{"compound": "amorphous GaZnO_x (Ga/Zn = 1/2)", "system": "O atom (bonded to 1 Ga and 2 Zn; 3.71 Å from the defect) at interstitial H (charge -1; as a hydroxyl; nearest metals Ga at 2.3 Å, Zn at 2.3 Å, Zn at 2.4 Å, Zn at 2.6 Å and Zn at 2.7 Å)", "method": "r²SCAN", "remark": "not checked against measurements; a learned potential made the glass; metals trap two of the electrons, and in HSE06 such forms are almost never as stable as charge +1; includes a lasting rearrangement of the glass; without the cell's charged background, about 0.2 eV higher per unit of positive charge; with the core hole its sign may differ", "initial-state O 1s binding-energy shift (relative to its element's mean in the defect-free film) [eV]": -0.78, "initial-state O 1s binding-energy shift (relative to the same atom without the defect) [eV]": -0.18}
{"compound": "amorphous In-Ga-Zn oxide (In:Ga:Zn = 1:4:1)", "system": "O atom (bonded to 3 Ga and 1 Zn; 2.67 Å from the defect) at interstitial H (charge +1; as a hydroxyl; nearest metals Ga at 2.3 Å, Zn at 2.5 Å, Ga at 2.5 Å, Ga at 2.5 Å and Zn at 2.8 Å)", "method": "r²SCAN", "remark": "not checked against measurements; a learned potential made the glass; without the cell's charged background, about 0.2 eV higher per unit of positive charge; with the core hole its sign may differ", "initial-state O 1s binding-energy shift (relative to its element's mean in the defect-free film) [eV]": 0.63, "initial-state O 1s binding-energy shift (relative to the same atom without the defect) [eV]": -0.10}
{"compound": "a-InGaZnO4 (cooling rate 270 K/ps)", "system": "O atom (bonded to 3 In and 1 Zn; 2.63 Å from the defect) at interstitial H (charge -1; as H on metal; nearest metals In at 1.9 Å, In at 1.9 Å, Zn at 2.9 Å, Ga at 3.1 Å and Zn at 3.7 Å)", "method": "r²SCAN", "remark": "not checked against measurements; a learned potential made the glass; usually not the lowest form at this charge; without the cell's charged background, about 0.2 eV higher per unit of positive charge; with the core hole its sign may differ", "initial-state O 1s binding-energy shift (relative to its element's mean in the defect-free film) [eV]": 0.11, "initial-state O 1s binding-energy shift (relative to the same atom without the defect) [eV]": -0.32}
{"compound": "amorphous phase of In-Ga-Zn-O with 5:1:6 cation stoichiometry", "system": "O atom (bonded to 2 In, 1 Ga and 1 Zn; 3.40 Å from the defect) at interstitial H (charge +1; as a hydroxyl; nearest metals Zn at 2.4 Å, Zn at 2.5 Å, In at 2.5 Å, Zn at 2.5 Å and Ga at 2.6 Å)", "method": "r²SCAN", "remark": "not checked against measurements; a learned potential made the glass; without the cell's charged background, about 0.2 eV higher per unit of positive charge; with the core hole its sign may differ", "initial-state O 1s binding-energy shift (relative to its element's mean in the defect-free film) [eV]": 0.24, "initial-state O 1s binding-energy shift (relative to the same atom without the defect) [eV]": 0.05}
{"compound": "amorphous In-Ga-Zn oxide (In:Ga:Zn = 1:3:6)", "system": "O atom (neighbours Ga at 1.87 Å (which has 4 O), Ga at 1.91 Å (4 O), Ga at 1.91 Å (4 O)), defect-free, quenched sample 3", "method": "r²SCAN", "remark": "not checked against measurements; a learned potential made the glass", "initial-state O 1s binding-energy shift (relative to its element's mean in the defect-free film) [eV]": 0.63}
{"compound": "a-In2O3", "system": "O atom (bonded to 4 In; 3.01 Å from the defect) at interstitial H (charge +1; as a hydroxyl; nearest metals In at 2.6 Å, In at 2.6 Å, In at 2.7 Å, In at 3.1 Å and In at 3.3 Å)", "method": "r²SCAN", "remark": "not checked against measurements; a learned potential made the glass; without the cell's charged background, about 0.2 eV higher per unit of positive charge; with the core hole its sign may differ", "initial-state O 1s binding-energy shift (relative to its element's mean in the defect-free film) [eV]": -0.10, "initial-state O 1s binding-energy shift (relative to the same atom without the defect) [eV]": -0.06}
{"compound": "amorphous phase of In-Ga-Zn-O with 1:2:1 cation stoichiometry", "system": "O atom (neighbours Ga at 1.80 Å (which has 4 O), In at 2.14 Å (6 O), In at 2.15 Å (5 O)), non-defective cell, melt-quench realization 1", "method": "r²SCAN", "remark": "not checked against measurements; a learned potential made the glass", "initial-state O 1s binding-energy shift (relative to its element's mean in the defect-free film) [eV]": -0.38}
{"compound": "amorphous In-Ga-Zn oxide (In:Ga:Zn = 1:3:2)", "system": "O atom (bonded to 1 In, 1 Ga and 2 Zn; 2.58 Å from the defect) at interstitial H (charge -1; as H on metal; nearest metals Zn at 1.8 Å, In at 1.9 Å, Ga at 2.7 Å, In at 3.2 Å and Ga at 3.2 Å)", "method": "r²SCAN", "remark": "not checked against measurements; a learned potential made the glass; usually not the lowest form at this charge; without the cell's charged background, about 0.2 eV higher per unit of positive charge; with the core hole its sign may differ", "initial-state O 1s binding-energy shift (relative to its element's mean in the defect-free film) [eV]": -0.33, "initial-state O 1s binding-energy shift (relative to the same atom without the defect) [eV]": -0.40}
{"compound": "amorphous In-Ga-Zn oxide (In:Ga:Zn = 2:1:2)", "system": "O atom (bonded to 1 In, 1 Ga and 2 Zn; to 1 In, 1 Ga and 3 Zn without the defect; 3.38 Å from the defect) at an O vacancy (charge 0; the missing O was bonded to 1 In and 2 Ga; nearest metals Ga at 1.6 Å, Ga at 1.6 Å, In at 2.7 Å, Ga at 3.2 Å and Zn at 3.3 Å)", "method": "r²SCAN", "remark": "not checked against measurements; a learned potential made the glass; with the core hole its sign may differ", "initial-state O 1s binding-energy shift (relative to its element's mean in the defect-free film) [eV]": -0.44, "initial-state O 1s binding-energy shift (relative to the same atom without the defect) [eV]": 0.08}
{"compound": "amorphous phase of In-Ga-Zn-O with 1:1:4 cation stoichiometry", "system": "O atom (bonded to 3 Zn; to 4 Zn without the defect; 1.61 Å from the defect) at an O vacancy holding one H (charge +1; as H on metal; the missing O was bonded to 4 Zn; nearest metals Zn at 2.1 Å, Zn at 2.3 Å, Zn at 2.4 Å, Zn at 2.6 Å and Zn at 3.3 Å)", "method": "r²SCAN", "remark": "not checked against measurements; a learned potential made the glass; includes a lasting rearrangement of the glass; without the cell's charged background, about 0.2 eV higher per unit of positive charge; with the core hole its sign may differ", "initial-state O 1s binding-energy shift (relative to its element's mean in the defect-free film) [eV]": 0.13, "initial-state O 1s binding-energy shift (relative to the same atom without the defect) [eV]": 0.47}
{"compound": "amorphous InGaO_x (In/Ga = 1/5)", "system": "O atom (bonded to 2 In and 2 Ga; to 1 In and 2 Ga without the defect; 2.42 Å from the defect) at interstitial H (charge -1; as H on metal; nearest metals Ga at 1.7 Å, Ga at 1.8 Å, Ga at 2.3 Å, Ga at 2.8 Å and In at 3.3 Å)", "method": "r²SCAN", "remark": "not checked against measurements; a learned potential made the glass; usually not the lowest form at this charge; without the cell's charged background, about 0.2 eV higher per unit of positive charge; with the core hole its sign may differ", "initial-state O 1s binding-energy shift (relative to its element's mean in the defect-free film) [eV]": -0.32, "initial-state O 1s binding-energy shift (relative to the same atom without the defect) [eV]": -0.05}
{"compound": "amorphous In-Ga-Zn oxide (In:Ga:Zn = 2:1:1)", "system": "O atom (bonded to 3 In; 3.33 Å from the defect) at an O vacancy (charge +2; the missing O was bonded to 2 In and 1 Zn; nearest metals In at 2.5 Å, In at 2.5 Å, Zn at 2.6 Å, Ga at 2.7 Å and Ga at 3.4 Å)", "method": "r²SCAN", "remark": "not checked against measurements; a learned potential made the glass; without the cell's charged background, about 0.2 eV higher per unit of positive charge; with the core hole its sign may differ", "initial-state O 1s binding-energy shift (relative to its element's mean in the defect-free film) [eV]": -0.66, "initial-state O 1s binding-energy shift (relative to the same atom without the defect) [eV]": -0.06}
{"compound": "amorphous InZnO_x (In/Zn = 1/3)", "system": "O atom (bonded to 1 In and 3 Zn; 3.58 Å from the defect) at interstitial H (charge -1; as H on metal; nearest metals Zn at 1.7 Å, Zn at 1.7 Å, Zn at 2.6 Å, In at 3.0 Å and Zn at 3.1 Å)", "method": "r²SCAN", "remark": "not checked against measurements; a learned potential made the glass; usually not the lowest form at this charge; includes a lasting rearrangement of the glass; without the cell's charged background, about 0.2 eV higher per unit of positive charge; with the core hole its sign may differ", "initial-state O 1s binding-energy shift (relative to its element's mean in the defect-free film) [eV]": 0.46, "initial-state O 1s binding-energy shift (relative to the same atom without the defect) [eV]": 0.16}
{"compound": "amorphous GaZnO_x (Ga/Zn = 1/1)", "system": "O atom (bonded to 3 Ga; 3.67 Å from the defect) at an O vacancy holding two H (charge 0; as two H on metals; the missing O was bonded to 2 Ga and 1 Zn; nearest metals Ga at 1.8 Å, Zn at 1.9 Å, Ga at 2.2 Å, Zn at 3.2 Å and Ga at 3.2 Å)", "method": "r²SCAN", "remark": "not checked against measurements; a learned potential made the glass; with the core hole its sign may differ", "initial-state O 1s binding-energy shift (relative to its element's mean in the defect-free film) [eV]": 0.41, "initial-state O 1s binding-energy shift (relative to the same atom without the defect) [eV]": 0.01}
{"compound": "amorphous phase of In-Ga-Zn-O with 4:2:3 cation stoichiometry", "system": "O atom (bonded to 1 In, 1 Ga and 2 Zn; 2.99 Å from the defect) at interstitial H (charge +1; as a hydroxyl; nearest metals Zn at 2.5 Å, Zn at 2.5 Å, In at 2.5 Å, Ga at 2.8 Å and Ga at 2.8 Å)", "method": "r²SCAN", "remark": "not checked against measurements; a learned potential made the glass; without the cell's charged background, about 0.2 eV higher per unit of positive charge; with the core hole its sign may differ", "initial-state O 1s binding-energy shift (relative to its element's mean in the defect-free film) [eV]": -0.31, "initial-state O 1s binding-energy shift (relative to the same atom without the defect) [eV]": 0.10}
{"compound": "amorphous In-Ga-Zn oxide (In:Ga:Zn = 3:1:2)", "system": "O atom (bonded to 3 In and 1 Zn; 3.45 Å from the defect) at an O vacancy (charge +2; the missing O was bonded to 2 In and 1 Zn; nearest metals Zn at 2.0 Å, In at 2.3 Å, In at 2.6 Å, Ga at 3.2 Å and Zn at 3.3 Å)", "method": "r²SCAN", "remark": "not checked against measurements; a learned potential made the glass; without the cell's charged background, about 0.2 eV higher per unit of positive charge; with the core hole its sign may differ", "initial-state O 1s binding-energy shift (relative to its element's mean in the defect-free film) [eV]": 0.13, "initial-state O 1s binding-energy shift (relative to the same atom without the defect) [eV]": 0.03}